Computed values

r²SCAN gives TiFeCoZn in Pmmm an interband imaginary permittivity ε″ at 0.5 eV of 39, an interband imaginary permittivity ε″ at 0.75 eV of 42, an interband imaginary permittivity ε″ at 1 eV of 50, an interband imaginary permittivity ε″ at 1.25 eV of 40, an interband imaginary permittivity ε″ at 1.5 eV of 32 and an interband imaginary permittivity ε″ at 2 eV of 26.
r²SCAN gives Sn2Sc6O in Fm-3m, #225 an interband imaginary permittivity ε″ at 3 eV of 11 and an interband imaginary permittivity ε″ at 5 eV of 9.2.